Computed values

Formula & Case & Theory & Remark & Result \\
\hline
am-InGaZnO$_4$ & O atom (neighbours Ga at 1.91 Å (which has 4 O), Ga at 1.94 Å (4 O), In at 2.20 Å (5 O), Zn at 2.24 Å (4 O); 3.59 Å from the defect) at an O vacancy (charge 0; the missing O was bonded to 1 In, 1 Ga and 2 Zn; nearest metals Ga at 1.7 Å, Zn at 1.8 Å, Zn at 2.3 Å, In at 2.4 Å and Zn at 3.2 Å) & DFT-r2SCAN & such values missed their lab check; a learned potential made the glass & ¹⁷O quadrupole coupling constant (C_Q) 3.16 MHz; EFG asymmetry parameter η 0.83 \\
amorphous In-Ga-Zn-O (In:Ga:Zn = 1:1:2) & O atom (bonded to 1 Ga and 2 Zn; to 1 In, 1 Ga and 2 Zn without the defect; 2.75 Å from the defect) at an O vacancy holding one H (charge +1; as H on metal; the missing O was bonded to 3 In and 1 Zn; nearest metals Zn at 1.9 Å, In at 2.2 Å, In at 2.3 Å, In at 2.7 Å and Zn at 3.6 Å) & HSE06 on r2SCAN geometries & such values missed their lab check; a learned potential made the glass; includes a lasting rearrangement of the glass & ¹⁷O quadrupole coupling constant (C_Q) 2.72 MHz \\
amorphous In-Ga-Zn-O (In:Ga:Zn = 2:2:1) & O atom (of a hydroxyl; neighbours Zn at 1.99 Å (which has 4 O), In at 2.15 Å (6 O); H at 0.986 Å; 0.99 Å from the defect) at interstitial H (charge +1; as a hydroxyl; nearest metals Zn at 2.3 Å, Zn at 2.5 Å, In at 2.7 Å, Ga at 2.9 Å and Ga at 3.0 Å) & DFT-r2SCAN & such values missed their lab check; a learned potential made the glass; includes a lasting rearrangement of the glass & ¹⁷O quadrupole coupling constant (C_Q) -5.11 MHz; EFG asymmetry parameter η 0.37 \\
amorphous In-Ga-Zn oxide (In:Ga:Zn = 4:1:1) & O atom (bonded to 2 In, 1 Ga and 1 Zn at 1.95 to 2.22 Å), defect-free, quenched sample 4 & LAK on r2SCAN geometries & such values missed their lab check; a learned potential made the glass; the sign means little, as η is near 1 & ¹⁷O quadrupole coupling constant (C_Q) 1.37 MHz \\
amorphous indium zinc oxide with an atomic In:Zn ratio of 1:3 & O atom (bonded to 4 Zn; 3.26 Å from the defect) (the higher in coupling of 2 such) at an O vacancy holding one H (charge -1; as H on metal; the missing O was bonded to 1 In and 3 Zn; nearest metals Zn at 1.5 Å, Zn at 2.0 Å, Zn at 2.1 Å, In at 2.1 Å and In at 3.5 Å) & LAK on r2SCAN geometries & such values missed their lab check; a learned potential made the glass; it may ionize in a larger cell; metals trap two of the electrons, and in HSE06 such forms are almost never as stable as charge +1 & ¹⁷O quadrupole coupling constant (C_Q) 1.68 MHz \\
amorphous indium gallium oxide with an atomic In:Ga ratio of 2:1 & O atom (bonded to 4 In; 3.10 Å from the defect) at interstitial H (charge -1; as H on metal; nearest metals In at 1.9 Å, In at 1.9 Å, In at 2.8 Å, In at 3.0 Å and In at 3.3 Å) & LAK on r2SCAN geometries & such values missed their lab check; a learned potential made the glass; usually not the lowest form at this charge; includes a lasting rearrangement of the glass & ¹⁷O quadrupole coupling constant (C_Q) -2.34 MHz \\
amorphous In-Zn oxide (In:Zn = 1:1) & O atom (bonded to 1 In and 3 Zn; 3.68 Å from the defect) at interstitial H (charge +1; as a hydroxyl; nearest metals In at 2.3 Å, Zn at 2.5 Å, In at 2.6 Å, In at 2.6 Å and In at 2.9 Å) & LAK on r2SCAN geometries & such values missed their lab check; a learned potential made the glass & ¹⁷O quadrupole coupling constant (C_Q) 1.41 MHz \\
amorphous Ga2O3 & O atom (bonded to 4 Ga; 3.18 Å from the defect) at an O vacancy (charge +2; the missing O was bonded to 2 Ga; nearest metals Ga at 2.4 Å, Ga at 2.7 Å, Ga at 3.0 Å, Ga at 3.3 Å and Ga at 3.5 Å) & HSE06 on r2SCAN geometries & such values missed their lab check; a learned potential made the glass & ¹⁷O quadrupole coupling constant (C_Q) -3.49 MHz \\
amorphous In-Ga-Zn oxide (In:Ga:Zn = 2:1:1) & O atom (bonded to 4 In; 3.73 Å from the defect) at an O vacancy (charge 0; the missing O was bonded to 3 In and 1 Ga; nearest metals In at 1.8 Å, Ga at 1.9 Å, In at 2.6 Å, In at 3.4 Å and In at 3.6 Å) & DFT-r2SCAN & such values missed their lab check; a learned potential made the glass & ¹⁷O quadrupole coupling constant (C_Q) 1.45 MHz; EFG asymmetry parameter η 0.12 \\
amorphous In-Ga-Zn-O (In:Ga:Zn = 1:1:4) & O atom (bonded to 1 In, 1 Ga and 1 Zn; 3.68 Å from the defect) at interstitial H (charge +1; as a hydroxyl; nearest metals Zn at 2.3 Å, Ga at 2.5 Å, Zn at 2.5 Å, In at 2.6 Å and Zn at 2.9 Å) & LAK on r2SCAN geometries & such values missed their lab check; a learned potential made the glass; includes a lasting rearrangement of the glass & ¹⁷O quadrupole coupling constant (C_Q) 4.64 MHz \\
amorphous indium zinc oxide with an atomic In:Zn ratio of 1:5 & O atom (bonded to 4 Zn; 3.28 Å from the defect) at an O vacancy holding one H (charge +1; as H on metal; the missing O was bonded to 1 In and 4 Zn; nearest metals Zn at 1.8 Å, Zn at 2.2 Å, In at 2.2 Å, Zn at 2.6 Å and Zn at 2.7 Å) & HSE06 on r2SCAN geometries & such values missed their lab check; a learned potential made the glass & ¹⁷O quadrupole coupling constant (C_Q) -2.54 MHz \\
amorphous In-Ga-Zn oxide (In:Ga:Zn = 4:2:3) & O atom (bonded to 1 In, 1 Ga and 2 Zn at 1.88 to 2.41 Å), defect-free, quenched sample 2 & LAK on r2SCAN geometries & such values missed their lab check; a learned potential made the glass & ¹⁷O quadrupole coupling constant (C_Q) 2.44 MHz \\